Computed values

According to transition-state theory on HSE06-D3(BJ)//r2SCAN+rVV10, the reaction O-[C3H9Si]* + Ni(dmap)2 → O-Ni(dmap)* + [C3H9Si]dmap (Ni(dmap)2 = bis(1-dimethylamino-2-propoxo)nickel) at a full inhibitor layer of (dimethylamino)trimethylsilane (bound by SiMe3(NMe2) + H* → SiC3H9* + C2H7N; 2.8 per nm²) on a-SiO$_{2}$ (4.1 OH/nm²) (1.45 nm² slab cell, gas phase at 10 Pa) (remark: not checked against measurements; a higher saddle may lie on the way; crowded by its periodic images; one patch of a glass that a learned potential made; the slab has a lower form; with estimated vibrations) has an Arrhenius activation energy referenced to the adsorbed state at 250 °C of 2.75 eV and a base-10 logarithm of the unimolecular rate constant from the adsorbed state in s⁻¹ at 250 °C of -16.7.
According to transition-state theory on optB88-vdW//r2SCAN+rVV10, the reaction Ru(dmbd)(CO)3 → Ru(dmbd)(CO)2* + CO (Ru(dmbd)(CO)3 = tricarbonyl(2,3-dimethylbutadiene)ruthenium) on amorphous HfO$_{2}$ with 6.7 × 10¹⁴ F atoms/cm² (1.19 nm² slab cell, gas phase at 10 Pa) (remark: r2SCAN+rVV10 missed its lab check on sticking probabilities; one patch of a glass that a learned potential made; the slab has a lower form) has an Arrhenius activation energy referenced to the adsorbed state at 250 °C of 1.23 eV, a base-10 logarithm of the unimolecular rate constant from the adsorbed state in s⁻¹ at 250 °C of 1.4, a log10 of the backward rate constant (s⁻¹) at 250 °C of 10.1 and a base-10 logarithm of the reactive sticking coefficient, 250 °C of -6.9.
At the transition-state theory on optB88-vdW//r2SCAN+rVV10 level, the reaction Ru(EtCp)2 → C14H17Ru* + H* (by C-H scission, on the surface's metal atoms; Ru(EtCp)2 = bis(ethylcyclopentadienyl)ruthenium) at a full inhibitor layer of CF3C2H4SH (bound by CF3C2H4SH → C3H4SF3* + ½ H2; 5.6 per nm²) on bare TiN(100) (1.78 nm² cell, gas at 10 Pa) (remark: not checked against measurements; from a constrained structure, not a true saddle; with estimated vibrations) shows an Arrhenius activation energy referenced to the adsorbed state at 250 °C of 6.70 eV, a base-10 logarithm of the unimolecular rate constant from the adsorbed state in s⁻¹ at 250 °C of -51.0 and a base-10 logarithm of the reactive sticking coefficient, 250 °C of -61.3.
At the transition-state theory on optB88-vdW//r2SCAN+rVV10 level, the reaction [C8H17O3P]H* + HfCp(NMe2)3 → [C8H17O3P]Hf(C5H5)(NMe2)2* + HNMe2 (HfCp(NMe2)3 = (cyclopentadienyl)tris(dimethylamido)hafnium) at a full inhibitor layer of octylphosphonic acid (bound by OctPO3H2 → PC8H18O3* + ½ H2; 5.4 per nm²), less one molecule per cell, on bare Cu(111) (1.48 nm² cell, gas at 10 Pa) (remark: not checked against measurements; a structure isn't fully relaxed; from a constrained structure, not a true saddle; the reference layer relaxed to a lower form; the top may be a constrained point on the way into the layer; with estimated vibrations) shows an Arrhenius activation energy referenced to the adsorbed state at 250 °C of 4.10 eV, a base-10 logarithm of the unimolecular rate constant from the adsorbed state in s⁻¹ at 250 °C of -26.8 and a base-10 logarithm of the reactive sticking coefficient, 250 °C of -39.1.